Computed values

Calculations on Cd2GeSiN4 [No. 82] with PET-OMAD-S (machine-learned potential) yield an E_f of -0.39 eV per atom. Calculations on Ti2AlRuN4 [P-6m2] with PET-OMat-S (machine-learned potential) yield an E_f of -0.74 eV per atom. Calculations on Hg4BeSe2Te3 [R3m] with HSE06 hybrid DFT (remark: doubtful: it includes the strain energy of another functional's geometry) yield an E_f of -0.25 eV per atom. Calculations on NaAuSe [No. 63] with PET-MAD-S 1.6 (machine-learned potential) yield an E_f of -0.73 eV per atom. With r2SCAN+D3(BJ), we obtain for Pt3S3Se2Te [P3m1] (remark: doubtful: it includes the strain energy of another functional's geometry) an E_f of 0.03 eV per atom. Calculations on AsIn2AlO6 [No. 146] with AM05 (remark: doubtful: it includes the strain energy of another functional's geometry) yield an E_f of -1.66 eV per atom. Calculations on RbBaTeF [No. 129] with r2SCAN meta-GGA yield an E_f of -2.42 eV per atom. Calculations on Y4CoPtPd [No. 10] with vdW-DF-cx (remark: doubtful: it includes the strain energy of another functional's geometry) yield an E_f of -0.63 eV per atom.